{"compound": "tetragonal VPd (100)", "space_group": "No. 129", "system": "4.6 Å film", "method": "HSE06", "calculated band gap E_g [eV]": 0.00}
{"compound": "orthorhombic Fe2Pd5Au", "space_group": "No. 55", "system": "neutral Pd-on-Fe antisite defect, 32-atom cell", "method": "PBEsol", "DOS within ~0.4 eV of E_F [states/eV per atom]": 0.959, "spin polarization near the Fermi level [%]": -49.42, "total spin magnetic moment of the cell [Bohr magnetons]": 29.36, "highest spin moment of any atom [Bohr magnetons]": 3.347}
{"compound": "TiCoGeSi", "space_group": "Pmn21", "system": "(100) surface, 3.8 Å film", "method": "r²SCAN", "E_vac − E_F [eV]": 4.66}
{"compound": "tetragonal Ti2C", "space_group": "No. 141", "system": "Si substituting for C, 1 in 8", "method": "r²SCAN", "unit-cell parameter a [Å]": 6.169, "c-axis length [Å]": 8.823, "average of the 6 shortest interatomic distances from the doping site [Å]": 2.368, "per-atom volume change ΔV/V_0 [%]": 4.806}
{"compound": "triclinic Al11RhO18", "space_group": "No. 2", "system": "far pair", "method": "PET-OMat-S (machine-learned potential)", "defect–defect interaction energy (negative if attractive) [eV]": -0.077}
{"compound": "GeSe2", "space_group": "C2/m", "system": "I substituting for Se, 1 in 24", "method": "rVV10", "remark": "doubtful", "total spin magnetic moment of the cell [Bohr magnetons]": 0.227, "highest spin moment of any atom [Bohr magnetons]": 0.024}
{"compound": "tetragonal Sr3Co2O4Cl2 (101)", "space_group": "No. 139", "system": "3.8 Å film", "method": "PBEsol", "net magnetic moment μ [Bohr magnetons per atom]": 0.55}
{"compound": "orthorhombic InS", "system": "Rh substituting for In, 6.25% Rh", "method": "rev-vdW-DF2", "calculated maximum gap around the Fermi energy [eV]": 0.235, "calculated HOMO-LUMO energy gap ΔE_HL [eV]": 0.235, "experimental value": "undoped InS (orthorhombic, Pnnm): band gap = 1.9 eV"}
{"compound": "monoclinic Mn3Co2Pt2Ni5", "space_group": "No. 6", "system": "neutral Mn vacancy (next to 2 Co, 9 Ni and 1 Pt), 24-atom cell, from the pure elements", "method": "optPBE-vdW", "remark": "doubtful: it includes the strain energy of another functional's geometry", "formation enthalpy [eV]": 2.10}
{"compound": "tetragonal La2Pd4CuGa3", "space_group": "No. 115", "system": "neutral Pd vacancy (site 3 of 3), 30-atom cell", "method": "HSE06", "DOS within ~0.4 eV of E_F [states/eV per atom]": 0.528}
{"compound": "monoclinic Tl2HfSe3", "space_group": "No. 11", "system": "2D form, 1 layer", "method": "rVV10", "energy of cleavage [J m-2]": 0.59}
{"compound": "Pt5In", "space_group": "C2/m", "system": "neutral In vacancy, 36-atom cell", "method": "PBEsol", "DOS within ~0.4 eV of E_F [states/eV per atom]": 1.003}
{"compound": "Nb", "system": "film with its surfaces parallel to the (001) planes, about 14 Å thick, with Ti for the outermost Nb", "method": "rMS-RPBEl", "net magnetic moment μ [Bohr magnetons per atom]": 0.57}
{"compound": "tetragonal MgSc2Sn2 (100)", "space_group": "No. 127", "system": "3.7 Å film", "method": "PBEsol", "surface energy [J m-2]": 1.23}
{"compound": "tetragonal CaHfIr (100)", "space_group": "No. 129", "system": "6.7 Å film", "method": "r2SCAN+SOC", "DOS within ~0.2 eV of E_F [states/eV per atom]": 0.953}
{"compound": "tetragonal BaRuIrGe2 (100)", "space_group": "No. 119", "system": "17.1 Å film", "method": "BLYP", "E_vac − E_F [eV]": 3.42}
{"compound": "tetragonal Cs2GeBr4ClI", "space_group": "No. 107", "method": "r²SCAN", "elastic modulus C33 [GPa]": 15.84, "elastic modulus C44 [GPa]": 8.29, "formation energy referenced to the I4mm phases of Cs2GeCl5I and Cs2GeBr5I [meV per atom]": 2.039, "Poisson's ratio ν_H in the Hill approximation": 0.265, "isotropic aggregate V_P [km/s]": 2.155, "isotropic aggregate V_S [km/s]": 1.219}
{"compound": "orthorhombic Ti2VSi3 (010)", "space_group": "No. 38", "system": "7.5 Å film", "method": "LDA", "E_vac − E_F [eV]": 4.64}
{"compound": "orthorhombic MgRuGa", "space_group": "No. 38", "method": "HISS", "calculated band gap E_g [eV]": 0.00}
{"compound": "MoVS4", "system": "neutral S vacancy (next to 2 Mo and 1 V) in a sheet, 36-atom cell, from the pure elements", "method": "r²SCAN", "formation enthalpy [eV]": 2.38}
{"compound": "orthorhombic CrPd5Au6", "space_group": "No. 71", "method": "optPBE-vdW", "remark": "not the ground state", "calculated band gap E_g [eV]": 0.00}
{"compound": "B20 PdAl", "system": "Co substituting for Pd, 1 in 16", "method": "r2SCAN+rVV10", "DOS within ~0.4 eV of E_F [states/eV per atom]": 0.320}
{"compound": "In3AsS3", "space_group": "Cm", "method": "r2SCAN+rVV10", "remark": "doubtful", "hole effective mass (harmonic mean over directions) [m₀]": 0.690}
{"compound": "rhombohedral MgAu4Zn2Al (10-10)", "space_group": "No. 166", "system": "3.9 Å film", "method": "HSE06", "calculated band gap E_g [eV]": 0.00}